First-principles data

We ran r2SCAN on wolframite-type MgMoO4 and found that its ρ is 4.69 g/cm^3 and its cohesion energy is 5.60 eV atom⁻¹.

We ran r2SCAN on Tl2Cu2GeTe4 (110) in Ibam, orthorhombic and found that its surface energy σ is 0.2 J m⁻².